Compound & System & Functional & Remark & Gibbs energy of the product complex relative to the separated reactants (25 °C) [kJ/mol] \\
\hline
reaction Si(SiH3)(OH)F-SiH3 + OH⁻ (Si-Si cleavage, aqueous, Si cluster model) & associative pathway, 3 additional explicit waters, etchant concentration 1 mol/L & ωB97M-V/C-PCM//B3LYP-D4 & this method missed its lab check & -140.6 \\
SiF3–CH3 + NH2O⁻(aq) (Si–C cleavage, low-k SiCOH cluster model) & associative pathway, 3 additional explicit waters, etchant concentration 1 mol/L & ωB97M-V/C-PCM//B3LYP-D4 & this method missed its lab check & -151.9 \\
HF2⁻-induced splitting of Sc(OH)F(H2O)-OSc(OH)2(H2O) (Sc2O3 model cluster) at its Sc–O bond under aqueous conditions & plus 3 explicit H2O, etchant conc. 1 M, route beginning with attachment of the incoming group to the metal & LC-ωPBE-D3(BJ)/SMD//B3LYP-D4 & this method missed its lab check; includes the metal's uptake of water; the metal may hold too few waters; forms with a further bridge, which can be much lower, were left out & -94.7 \\
the aqueous cleavage of the Si-O bond of Si(OH)2-O in the ring Si(OH)2O(SiH2O)2 (a cluster model of strained SiO2) by H3PO4 & 3 further explicit waters, etchant at 1 mol/L, associative path & ωB97M-V/C-PCM//B3LYP-D4 & this method missed its lab check & 5.0 \\
In-O bond breaking by H2SO4(aq) in In2O3 modeled as an In(OH)2(H2O)-OIn(OH)2(H2O) cluster & 3 additional explicit water molecules, 1 M preassociated etchant, incoming ligand binds to the metal first & ωB97M-V/C-PCM//B3LYP-D4 & this method missed its lab check; includes the metal's uptake of water; the metal may hold too few waters; forms with a further bridge, which can be much lower, were left out & -129.1 \\
OH⁻-induced splitting of GeH(SiH3)(OH)-SiH3 (SiGe model cluster) at its Ge–Si bond under aqueous conditions & associative pathway, 3 additional explicit waters, etchant concentration 1 mol/L & LC-ωPBE-D3(BJ)/SMD//B3LYP-D4 & this method missed its lab check & 0.1 \\
the aqueous cleavage of the Si-O bond of Si(OH)3-OAl(OH)2(H2O) (a cluster model of a silicate of Al) by H3PO4 & 3 further explicit waters, etchant at 1 mol/L, associative path & r2SCAN-D4/SMD//B3LYP-D4 & this method missed its lab check; includes the metal's uptake of water; the metal may hold too few waters; forms with a further bridge, which can be much lower, were left out & -20.2 \\
HF2⁻-induced splitting of Si(GeH3)(OH)2-GeH3 (SiGe model cluster) at its Si–Ge bond under aqueous conditions & associative pathway, 3 additional explicit waters, etchant concentration 1 mol/L & r2SCAN-D4/SMD//B3LYP-D4 & this method missed its lab check & -95.6 \\
water attack on the SiN_x model cluster Si(NHSiH3)(NH2)2-NHSiH3 in the aqueous phase with rupture of the Si–N bond & pure water, 3 explicit water molecules added, via the associative pathway & PBE0-D3(BJ)/SMD//B3LYP-D4 & this method missed its lab check & -33.2 \\
HF2⁻-induced splitting of Y(OH)2(H2O)-OY(OH)2(H2O) (Y2O3 model cluster) at its Y–O bond under aqueous conditions & plus 3 explicit H2O, etchant conc. 1 M, route beginning with attachment of the incoming group to the metal & r2SCAN-D4/SMD//B3LYP-D4 & this method missed its lab check; includes the metal's uptake of water; the metal may hold too few waters; forms with a further bridge, which can be much lower, were left out & -102.8 \\
OH⁻-induced Si–O scission of SiF3-OSi(NH2)3 (SiON cluster model) in water & associative pathway, 3 additional explicit waters, etchant concentration 1 mol/L & PBE0-D3(BJ)/SMD//B3LYP-D4 & this method missed its lab check & -57.4 \\
aqueous cleavage of the B-N bond of B(NH2)(OH)-NHB(NH2)2 (a cluster model of boron nitride) by F⁻ & associative pathway, 3 additional explicit waters, etchant concentration 1 mol/L & LC-ωPBE-D3(BJ)/SMD//B3LYP-D4 & this method missed its lab check & 36.6 \\
aqueous cleavage of the Si-O bond of Si(OSi(OH)3)2F-OSi(OH)3 (a cluster model of SiO2) by HF2⁻ & associative pathway, 3 additional explicit waters, etchant concentration 1 mol/L & ωB97M-V/SMD//B3LYP-D4 & this method missed its lab check & 4.5 \\
aqueous cleavage of the Sn-O bond of Sn(CH3)(OH)2-OSn(OH)2CH3 (a cluster model of a tin-oxo resist) by H2O2 (keeping its O-O bond) & plus 3 explicit H2O, etchant conc. 1 M, route beginning with attachment of the incoming group to the metal & ωB97M-V/SMD//B3LYP-D4 & this method missed its lab check; includes the metal's uptake of water; the metal may hold too few waters; forms with a further bridge, which can be much lower, were left out & 7.3 \\
HF2⁻-induced splitting of Ge(OH)3-SiH3 (SiGe model cluster) at its Ge–Si bond under aqueous conditions & associative pathway, 3 additional explicit waters, etchant concentration 1 mol/L & ωB97M-V/SMD//B3LYP-D4 & this method missed its lab check & -3.4 \\
wet-etch step in which H3PO4 in water breaks the Ge-O bond of Ge(OH)2F-OSiH3 (cluster model of the oxide formed on SiGe) & associative pathway, 3 additional explicit waters, etchant concentration 1 mol/L & ωB97M-V/C-PCM//B3LYP-D4 & this method missed its lab check & 24.3 \\